Calculated properties

| crystal | system | method | remark | Ga 2p3/2 BE (vs. E_vac of the adsorbate-free surface, one-point calibration to experiment) [eV] |
|---|---|---|---|---|
| amorphous InGaZnO4 with 6.9 OH groups/nm² | surface Ga atom (bonded to 3 O, and to N of the adsorbate; 1.1 Å below the adsorbate-free surface's top heavy atom) beside reacted SiH2(NEt2)2 (turned into C8H23N2Si (with H from the slab, on Ga and O)), coverage 0.43 × 10¹⁴ cm⁻² | PBEsol ΔSCF on r2SCAN+rVV10 geometries | its lab check passed, but had no case like this; one small patch, and a learned potential made the glass; the surface is metastable, as it has a lower form; its calibration, in a metal, may not carry over; other products may be lower | 1121.95 |
| bare GaN(10-10) surface | surface Ga atom (bonded to 3 N, and to 2 F of the adsorbate; level with the adsorbate-free surface's top heavy atom) beside intact adsorbed MoF6, coverage 1.01 × 10¹⁴ cm⁻² | HSE06 ΔSCF on r2SCAN+rVV10 geometries | its lab check passed, but had no case like this; its calibration, in a metal, may not carry over | 1122.93 |
| bare β-Ga2O3 (010) surface | surface Ga atom (bonded to 3 O, and to O of the adsorbate; 0.2 Å below the adsorbate-free surface's top heavy atom) beside intact adsorbed hexafluoroacetylacetone (enol), coverage 0.73 × 10¹⁴ cm⁻² | r2SCAN ΔSCF on r2SCAN+rVV10 geometries | its lab check passed, but had no case like this; the surface is metastable, as it has a lower form; its calibration, in a metal, may not carry over; at best metastable, as a reacted form is lower; a bond of the surface opens | 1123.17 |